Task: estimate the MACE-MPA-0 (machine-learned potential) result for In₂GaAlO₆ [P6̄m2] (biaxially strained by +3.6% in the (0001) plane).
Answer: energy relative to the unstrained structure 24.33 meV per atom and mean in-plane normal stress in the tension-positive convention 8.729 GPa

Q: What does DFT (PBE) give for BaZrFe₄P₄ [C2/m] (biaxially strained by +1.6% in the (100) plane) (remark: doubtful)?
A: The energy relative to the unstrained structure is 6.091 meV per atom.

Task: estimate the EAM (force field) result for ZrTiCu2 [P4mm] (+1% biaxial strain in the (001) plane).
Answer: energy relative to the unstrained structure 0.850 meV per atom and mean in-plane normal stress in the tension-positive convention 0.898 GPa

Task: estimate the PBE+D3(BJ) result for γ-HAlO₂ [Cmc2₁] (under biaxial strain of +1.6% in the (010) plane, other dimensions fixed).
Answer: energy relative to the unstrained structure 4.560 meV per atom and mean in-plane normal stress in the tension-positive convention 6.150 GPa

Task: estimate the EAM (force field) result for Fe₅Co₄Pd [P4/m] ([110] axis strained by -2.4%, remaining dimensions unchanged).
Answer: energy relative to the unstrained structure 5.696 meV per atom and uniaxial stress σ (positive in tension) -6.668 GPa

Q: What does PET-MAD-S 1.6 (machine-learned potential) give for Chevrel-phase LiMo6Se8 [R-3] (-4.5% biaxial strain in the (0001) plane, other dimensions held)?
A: The energy relative to the unstrained structure is 23.59 meV per atom and the mean in-plane normal stress in the tension-positive convention is -4.591 GPa.

Q: What does PET-OMat-S (machine-learned potential) give for Ga3AlN2P2 [Cm] (-0.8% uniaxial strain along [010])?
A: The energy relative to the unstrained structure is 0.600 meV per atom and the uniaxial stress σ (positive in tension) is -1.468 GPa.

Task: estimate the MACE-MPA-0 (machine-learned potential) result for Ga₂SiO₅ [Pnma] (biaxially strained by -3% in the (010) plane).
Answer: energy relative to the unstrained structure 13.74 meV per atom and mean in-plane normal stress in the tension-positive convention -6.318 GPa

Q: What does PET-OMAD-S (machine-learned potential) give for YSc₂In₂N₅ [R3m] (uniaxial strain ε = +0.75% along [112̄0])?
A: The energy relative to the unstrained structure is 0.589 meV per atom and the uniaxial stress σ (positive in tension) is 2.064 GPa.

Q: What does DFT (PBE) give for YScIn₂N₄ [I4/mmm] (+1.5% shear deformation between [001] and [100])?
A: The energy relative to the unstrained structure is 1.068 meV per atom and the shear stress is 1.729 GPa.

Task: estimate the CHGNet 0.3.0 (machine-learned potential) result for CaLaAuSi₃ [Amm2] (biaxially strained by -2.25% in the (001) plane).
Answer: energy relative to the unstrained structure 3.243 meV per atom and mean in-plane normal stress in the tension-positive convention -1.129 GPa

Task: estimate the PET-OMat-S (machine-learned potential) result for Co [Fm3̄m] (biaxially strained by -2.4% in the (001) plane).
Answer: energy relative to the unstrained structure 9.873 meV per atom and mean in-plane normal stress in the tension-positive convention -6.244 GPa